Compound & Symmetry & Case & Functional & Remark & Result \\
\hline
4H-carborundum & - & molybdenum incorporated on the carbon sublattice (Mo$_{\mathrm{C}}$), 4H polytype, hexagonal (h) C site, charge +2, Mo relaxed off the site, like an interstitial beside a vacancy, no free-carrier scattering, averaged over directions & r²SCAN + T-matrix and Boltzmann transport & this method missed its lab check on dopants that give free carriers; the defect's scattering is probably a little low & lattice thermal conductivity at room temperature for a defect concentration of 1 × 10¹⁷ cm⁻³ 426 W m-1 K-1; lattice thermal conductivity at room temperature for a defect concentration of 1 × 10¹⁸ cm⁻³ 401 W m-1 K-1; phonon contribution to the thermal conductivity at room temperature with 1 × 10¹⁹ defects per cm³ 284 W m-1 K-1; lattice heat conductivity for 1 × 10²⁰ defects per cubic centimetre at room temperature 121 W m-1 K-1 \\
zinc-blende AlAs & F-43m & O on As's site, charge -1, O relaxed off the site, no free-carrier scattering, 1e20 defects/cm³ & PBEsol (partly with r²SCAN force constants) + T-matrix and Boltzmann transport & the same calculation in r2SCAN missed its lab check on dopants that give free carriers; the defect's scattering is probably a little low & lattice contribution to thermal conductivity at room temperature including boundary scattering with L$_b$ = 20 nm 5.50 W m-1 K-1; lattice contribution to thermal conductivity at room temperature including boundary scattering with L$_b$ = 100 nm 10.3 W m-1 K-1; lattice contribution to thermal conductivity at room temperature including boundary scattering with L$_b$ = 1000 nm 17.8 W m-1 K-1 \\
InP (indium monophosphide) & - & selenium incorporated on the phosphorus sublattice (Se$_{\mathrm{P}}$), charge +1, no free-carrier scattering, 1e20 defects/cm³ & PBEsol (partly with r²SCAN force constants) + T-matrix and Boltzmann transport & the same calculation in r2SCAN missed its lab check on dopants that give free carriers; the defect's scattering is probably a little low & lattice contribution to thermal conductivity at room temperature including boundary scattering with L$_b$ = 20 nm 4.05 W m-1 K-1; lattice contribution to thermal conductivity at room temperature including boundary scattering with L$_b$ = 100 nm 9.36 W m-1 K-1; lattice contribution to thermal conductivity at room temperature including boundary scattering with L$_b$ = 1000 nm 18.7 W m-1 K-1 \\
corundum (aluminium oxide) & - & nitrogen interstitial (N$_{\mathrm{i}}$), charge -3, no free-carrier scattering, 1e20 defects/cm³, averaged over directions & HSE06 (partly with r²SCAN force constants) + T-matrix and Boltzmann transport & the same calculation in r2SCAN missed its lab check on dopants that give free carriers; the defect's scattering is probably a little low & κ$_L$ (300 K, massless defect, IFC perturbation only) 27.1 W m-1 K-1 \\
ZnInGaO$_4$ (IGZO) & R3m, No. 160 & arsenic incorporated on the gallium sublattice (As$_{\mathrm{Ga}}$), ordered model, neutral, 1e20 defects/cm³, averaged over directions & HSE06 (partly with r²SCAN force constants) + T-matrix and Boltzmann transport & the same calculation in r2SCAN missed its lab check; the real, disordered material conducts heat much less well & lattice contribution to thermal conductivity at room temperature including boundary scattering with L$_b$ = 20 nm 4.71 W m-1 K-1; lattice contribution to thermal conductivity at room temperature including boundary scattering with L$_b$ = 100 nm 7.36 W m-1 K-1; lattice contribution to thermal conductivity at room temperature including boundary scattering with L$_b$ = 1000 nm 11.6 W m-1 K-1 \\
BN (boron nitride) & F-43m, No. 216 & arsenic incorporated on the boron sublattice (As$_{\mathrm{B}}$), charge +2, no free-carrier scattering & HSE06 (partly with r²SCAN force constants) + T-matrix and Boltzmann transport & the same calculation in r2SCAN missed its lab check on dopants that give free carriers; the defect's scattering is probably a little low; from a small supercell, whose images affect the defect strongly & lattice thermal conductivity at room temperature for a defect concentration of 1 × 10¹⁷ cm⁻³ 900 W m-1 K-1; lattice thermal conductivity at room temperature for a defect concentration of 1 × 10¹⁸ cm⁻³ 862 W m-1 K-1; phonon contribution to the thermal conductivity at room temperature with 1 × 10¹⁹ defects per cm³ 695 W m-1 K-1; lattice heat conductivity for 1 × 10²⁰ defects per cubic centimetre at room temperature 364 W m-1 K-1; phononic thermal conductivity at room temperature with 1 × 10²¹ defects per cubic centimetre 114 W m-1 K-1 \\
wurtzite GaN & P63mc & interstitial Al, charge +3, no free-carrier scattering, 1e20 defects/cm³, averaged over directions & HSE06 (partly with r²SCAN force constants) + T-matrix and Boltzmann transport & the same calculation in r2SCAN missed its lab check on dopants that give free carriers; the defect's scattering is probably a little low & lattice contribution to thermal conductivity at room temperature including boundary scattering with L$_b$ = 20 nm 12.8 W m-1 K-1; lattice contribution to thermal conductivity at room temperature including boundary scattering with L$_b$ = 100 nm 22.5 W m-1 K-1; lattice contribution to thermal conductivity at room temperature including boundary scattering with L$_b$ = 1000 nm 38.0 W m-1 K-1 \\
AlN (aluminium nitride) & - & boron incorporated on the nitrogen sublattice (B$_{\mathrm{N}}$), charge -2, no free-carrier scattering, averaged over directions & HSE06 (partly with r²SCAN force constants) + T-matrix and Boltzmann transport & the same calculation in r2SCAN missed its lab check on dopants that give free carriers; the defect's scattering is probably a little low; the change in the bonds probably reaches beyond the atoms calculated & lattice thermal conductivity at room temperature for a defect concentration of 1 × 10¹⁷ cm⁻³ 340 W m-1 K-1; lattice thermal conductivity at room temperature for a defect concentration of 1 × 10¹⁸ cm⁻³ 335 W m-1 K-1; phonon contribution to the thermal conductivity at room temperature with 1 × 10¹⁹ defects per cm³ 304 W m-1 K-1; lattice heat conductivity for 1 × 10²⁰ defects per cubic centimetre at room temperature 189 W m-1 K-1; phononic thermal conductivity at room temperature with 1 × 10²¹ defects per cubic centimetre 70.4 W m-1 K-1 \\
beta-trisilicon tetranitride & - & oxygen interstitial (O$_{\mathrm{i}}$), neutral, averaged over directions & r²SCAN + T-matrix and Boltzmann transport & this method missed its lab check; this method makes the pure crystal's conductivity far too high & lattice thermal conductivity at room temperature for a defect concentration of 1 × 10¹⁷ cm⁻³ 205 W m-1 K-1; lattice thermal conductivity at room temperature for a defect concentration of 1 × 10¹⁸ cm⁻³ 203 W m-1 K-1; phonon contribution to the thermal conductivity at room temperature with 1 × 10¹⁹ defects per cm³ 190 W m-1 K-1; lattice heat conductivity for 1 × 10²⁰ defects per cubic centimetre at room temperature 136 W m-1 K-1; phononic thermal conductivity at room temperature with 1 × 10²¹ defects per cubic centimetre 67.1 W m-1 K-1 \\
InN (indium mononitride) & - & zinc incorporated on the indium sublattice (Zn$_{\mathrm{In}}$), charge -1, no free-carrier scattering, 1e20 defects/cm³ & PBEsol (partly with r²SCAN force constants) + T-matrix and Boltzmann transport & the same calculation in r2SCAN missed its lab check on dopants that give free carriers; the defect's scattering is probably a little low; the host's gap nearly or wholly closes in this functional & in-plane (⊥ c) lattice thermal conductivity at room temperature 81.9 W m-1 K-1; lattice thermal conductivity along the c axis at room temperature 86.3 W m-1 K-1 \\
monoclinic gallia & - & tin incorporated on the gallium sublattice (Sn$_{\mathrm{Ga}}$), octahedral Ga site, charge +1, no free-carrier scattering, 1e20 defects/cm³, averaged over directions & r²SCAN + T-matrix and Boltzmann transport & this method missed its lab check on dopants that give free carriers; the defect's scattering is probably a little low & lattice contribution to thermal conductivity at room temperature including boundary scattering with L$_b$ = 20 nm 5.86 W m-1 K-1; lattice contribution to thermal conductivity at room temperature including boundary scattering with L$_b$ = 100 nm 9.55 W m-1 K-1; lattice contribution to thermal conductivity at room temperature including boundary scattering with L$_b$ = 1000 nm 14.5 W m-1 K-1 \\
zinc blende GeSi & F-43m, No. 216 & chromium incorporated on the silicon sublattice (Cr$_{\mathrm{Si}}$), ordered model, neutral, 2 unpaired electrons & HSE06 (partly with r²SCAN force constants) + T-matrix and Boltzmann transport & the same calculation in r2SCAN missed its lab check; leaves out scattering by the defect's spin or reorientation; from a small supercell, whose images affect the defect strongly; the real, disordered material conducts heat much less well & lattice thermal conductivity at room temperature for a defect concentration of 1 × 10¹⁷ cm⁻³ 132 W m-1 K-1; lattice thermal conductivity at room temperature for a defect concentration of 1 × 10¹⁸ cm⁻³ 124 W m-1 K-1; phonon contribution to the thermal conductivity at room temperature with 1 × 10¹⁹ defects per cm³ 94.0 W m-1 K-1; lattice heat conductivity for 1 × 10²⁰ defects per cubic centimetre at room temperature 46.4 W m-1 K-1; phononic thermal conductivity at room temperature with 1 × 10²¹ defects per cubic centimetre 16.5 W m-1 K-1 \\
Si (elemental silicon) & - & tellurium on a lattice site (Te$_{\mathrm{Si}}$), charge +1, 1 unpaired electron, no free-carrier scattering & r²SCAN + T-matrix and Boltzmann transport & this method missed its lab check on dopants that give free carriers; leaves out scattering by the defect's spin or reorientation; sensitive to a small gap between the defect's levels & lattice thermal conductivity at room temperature for a defect concentration of 1 × 10¹⁷ cm⁻³ 164 W m-1 K-1; lattice thermal conductivity at room temperature for a defect concentration of 1 × 10¹⁸ cm⁻³ 155 W m-1 K-1; phonon contribution to the thermal conductivity at room temperature with 1 × 10¹⁹ defects per cm³ 123 W m-1 K-1; lattice heat conductivity for 1 × 10²⁰ defects per cubic centimetre at room temperature 60.9 W m-1 K-1 \\
GaP (gallium monophosphide) & - & germanium incorporated on the gallium sublattice (Ge$_{\mathrm{Ga}}$), charge +1, no free-carrier scattering, 1e20 defects/cm³ & HSE06 (partly with r²SCAN force constants) + T-matrix and Boltzmann transport & the same calculation in r2SCAN missed its lab check on dopants that give free carriers; the defect's scattering is probably a little low & lattice contribution to thermal conductivity at room temperature including boundary scattering with L$_b$ = 20 nm 8.03 W m-1 K-1; lattice contribution to thermal conductivity at room temperature including boundary scattering with L$_b$ = 100 nm 21.9 W m-1 K-1; lattice contribution to thermal conductivity at room temperature including boundary scattering with L$_b$ = 1000 nm 57.5 W m-1 K-1 \\
c-boron monoarsenide & - & silicon incorporated on the boron sublattice (Si$_{\mathrm{B}}$), charge +1, no free-carrier scattering, 1e20 defects/cm³ & HSE06 (partly with r²SCAN force constants) + T-matrix and Boltzmann transport & the same calculation in r2SCAN missed its lab check on dopants that give free carriers & lattice thermal conductivity at room temperature with defect scattering from the mass difference only 920 W m-1 K-1; κ$_L$ (300 K, defect IFC perturbation only) 340 W m-1 K-1 \\
zinc-blende GaAs & F-43m & Ba on Ga's site, charge -1, Ba relaxed off the site, no free-carrier scattering, 1e20 defects/cm³ & r²SCAN + T-matrix and Boltzmann transport & this method missed its lab check on dopants that give free carriers; the defect's scattering is probably a little low; rough, as an atom is too loosely held to be harmonic & κ$_L$ (300 K, defect IFC perturbation only) 14.6 W m-1 K-1 \\